rev-vdW-DF2 gives atomic carbon adsorbed on molybdenum (110) with fluorine preadsorbed at 10.7 atoms/nm² (1.12 nm² cell) (remark: the layer has a lower arrangement that the search missed) a nearest-neighbour C_ads–Mo_surf distance of 1.96 angstrom.